Computed values

Task: estimate the MACE-MPA-0 (machine-learned potential) result for LuHOSe (space group P2<sub>1</sub>/m).
Answer: E<sub>form</sub> -2.07 eV per atom